DFT results

With LDA, we obtain for Sc4AsSbPBi in P2/m (remark: doubtful: it includes the strain energy of another functional's geometry) a mixing energy relative to Sc₄AsSb₂Bi and Sc₄AsP₂Bi in the P2/m structure of 76.76 meV atom⁻¹.